Calculated properties

## Ni3As2Se2 in C2/m, no. 12
DFT (r2SCAN) results
states at the Fermi level: 0.56 per eV per atom

## DyRhZn in Pnma, no. 62
DFT (r2SCAN) results
unscreened plasma energy of free electrons: 4.01 eV
least unscreened plasma energy over polarisations: 3.09 eV
lowest plasmon: 13.57 eV
plasmonic quality −ε1/ε2 at 633 nm: 0.06
sunlight absorbed by an opaque piece: 40 %
daylight through a 10 nm film: 22 %

## Ti2Ni9Cu in P4/mmm, no. 123
DFT (r2SCAN) results
volume: 11 Å³/atom

## SrZnPH in P4/nmm, no. 129
DFT (r2SCAN) results
electron density of states mass: 0.30 m_e
effective density of conduction states at 300 K: 4.2e+18 per cm³
distance to the next conduction band: 0.91 eV
hole mass: 0.89 m_e
hole density of states mass: 4.2 m_e
effective density of valence states at 300 K: 2.2e+20 per cm³

## Gd2YNi3Al3 in Amm2
DFT (r2SCAN) results
electrons per atom (filled shells, Gd 5d): 2.3
band centre from the Fermi level (filled shells, Gd 5d): -2.23 eV
electrons per atom (filled shells, Gd 4f): 7.1
band centre from the Fermi level (filled shells, Gd 4f): -4.82 eV
electrons per atom (filled shells, Y 4d): 2.2
band centre from the Fermi level (filled shells, Y 4d): -2.20 eV

## K2MgPu2Se6 in C2/m, no. 12
r2SCAN+rVV10 results
effective density of valence states at 300 K: 8.1e+19 per cm³
distance to the next valence band of its spin: 0.21 eV
distance to the valence top of the other spin: 0.49 eV

## Mn2Al9 in P21/c
DFT (r2SCAN) results
states at the Fermi level: 0.44 per eV per atom

## EuScSi2O7 in C2, no. 5
r2SCAN shifted to the HSE06 gap results
onset of direct absorption at 1 per μm: 3.45 eV
calculated onset above band gap: 0.00 eV
onset of direct absorption at 10 per μm: 3.47 eV
direct absorption at 589 nm: 0.00 per μm
efficiency of an ideal solar cell 0.5 μm thick by direct absorption: 1.4 %

## Tb3CuGeSe7 in P6_3, no. 173
DFT (r2SCAN) results
elastic constant (C11): 111 GPa
elastic constant (C12): 37.9 GPa
elastic constant (C13): 46.5 GPa
elastic constant (C33): 57.2 GPa
elastic constant (C44): 32.5 GPa

## SrMgBe2F8 in C2/m, no. 12
DFT (r2SCAN) results
calculated band gap: 7.8 eV

## MnPt5Cu2 in I4/mmm, no. 139
DFT (r2SCAN) results
remark: metallic, and in good metals electrons carry most of the heat
bulk over shear modulus: 2.65
longitudinal sound speed: 4.41 km/s
transverse sound speed: 2.21 km/s
mean sound speed: 2.48 km/s
Debye temperature: 305 K
minimum lattice thermal conductivity: 0.84 W/(m K)

## PdCu2Ga3 in Pmc2_1, no. 26
DFT (r2SCAN) results
volume: 14 Å³/atom

## Nb5W4Fe in P4/mmm, no. 123
DFT (r2SCAN) results
states at the Fermi level per eV per atom of its element (Nb 4d): 0.47
states at the Fermi level per eV per atom of its element (W 5d): 0.47
states at the Fermi level per eV per atom of its element (Fe 3d): 0.57

## GeNb2Te4 in P2_1/c, no. 14
r2SCAN+rVV10 shifted to the HSE06 gap results
refractive index at 589 nm (nearly perpendicular to the ab plane): 3.96
refractive index at 589 nm (along b): 4.22
refractive index at 589 nm (at 5° from a): 5.03

## K2LaPuS4 in P2/m, no. 10
hybrid DFT (HSE06) results
calculated least direct gap: 2.28 eV

## barićite (Mg3(PO4)2·8H2O)
r2SCAN+rVV10 results
bulk over shear modulus: 1.56
longitudinal sound speed: 6.43 km/s
transverse sound speed: 3.78 km/s
mean sound speed: 4.19 km/s
Debye temperature: 628 K
minimum lattice thermal conductivity: 2.0 W/(m K)

## TlPaS3 in R-3, no. 148
r2SCAN+rVV10 shifted to the HSE06 gap results
refractive index at 589 nm (across c): 3.03
refractive index at 589 nm (along c): 2.85

## Fe3Pt4Ag in P4/mmm, no. 123
DFT (r2SCAN) results
electrons per atom (filled shells, Fe 3d): 6.5
band centre from the Fermi level (filled shells, Fe 3d): -3.41 eV
electrons per atom (filled shells, Pt 5d): 9.1
band centre from the Fermi level (filled shells, Pt 5d): -3.51 eV
electrons per atom (filled shells, Ag 4d): 9.8
band centre from the Fermi level (filled shells, Ag 4d): -4.49 eV

## platinum disulfide (PtS2) in P2_1/c, no. 14
r2SCAN+rVV10 results
density: 7.37 g/cm³
experiment: PtS2 (CdI2 type, P-3m1): density 7.7 g/cm³ (single crystal, slightly Pt-deficient, hydrostatic weighing)

## YAgZnGa2 in I-4m2, no. 119
DFT (r2SCAN) results
shear modulus: 42.0 GPa
Young's modulus: 109 GPa
Poisson ratio: 0.30
density: 7.11 g/cm³
hydrostatic bulk modulus: 88.8 GPa
universal anisotropy index: 0.23

## Ba2PdGa7 in P-4m2, no. 115
DFT (r2SCAN) results
resistivity times mean free path along worst axis: 29.4 ×10⁻¹⁶ Ω m²

## CoIr5 in Cmmm, no. 65
DFT (r2SCAN) results
elastic constant (C44): 246 GPa
elastic constant (C55): 240 GPa
elastic constant (C66): 246 GPa

## K4LaPu3O12 in I4/mmm, no. 139
DFT (r2SCAN) results
energy above hull: 37 meV/atom
cohesive energy: 5.29 eV/atom
density: 6.25 g/cm³
formation energy with spin-orbit coupling: -2.797 eV/atom

## Y2Pd4GaSi3 in P-4m2, no. 115
DFT (r2SCAN) results
shear modulus: 46.7 GPa
Young's modulus: 126 GPa
Poisson ratio: 0.35
density: 7.25 g/cm³
hydrostatic bulk modulus: 137 GPa
universal anisotropy index: 0.31

## KRhP in P4/nmm, no. 129
r2SCAN+rVV10 results
interband ε2 (0.5 eV): 8.1
interband ε2 (0.75 eV): 13
interband ε2 (1 eV): 17
interband ε2 (1.25 eV): 12
interband ε2 (1.5 eV): 6.3
interband ε2 (2 eV): 4.3

## LaRhH4 in Immm, no. 71
DFT (r2SCAN) results
field gradient Vzz (H): 0.92 ×10²¹ V/m²
field gradient's asymmetry (H): 0.10
quadrupole coupling size (H): 0.064 MHz
highest NQR line (H): 0.049 MHz

## NaPb2ScCl8 in P2/m
r2SCAN+rVV10 results
electron density of states mass: 2.4 m_e
effective density of conduction states at 300 K: 9.3e+19 per cm³
distance to the next conduction band: 0.12 eV
hole mass: 1.4 m_e
hole density of states mass: 1.9 m_e
effective density of valence states at 300 K: 6.7e+19 per cm³

## VSiF6 in R-3, no. 148
r2SCAN+U results
mean Bader charge (V): 1.68 e
mean Bader charge (Si): 3.43 e
mean Bader charge (F): -0.85 e

## RbAg4Cl7 in Immm, no. 71
r2SCAN+rVV10 results
colour CIELAB (L*): 29
colour CIELAB (a*): 33
colour CIELAB (b*): 22
colour CIELAB (C*): 40

## CsPmCdTe3 in Cmcm
r2SCAN+rVV10 results
remark: 4f levels left out
calculated least direct gap: 1.84 eV
calculated band gap with spin-orbit coupling: 1.53 eV
calculated least direct gap with spin-orbit coupling: 1.60 eV

## TaTeCl9 in P-1
r2SCAN+rVV10 results
mean Bader charge (Ta): 2.60 e
mean Bader charge (Te): 1.88 e
mean Bader charge (Cl): -0.50 e

## Mg2RhIn in P6_3/mmc, no. 194
DFT (r2SCAN) results
permittivity at 633 nm (ε1): -1.2
permittivity at 633 nm (ε2): 13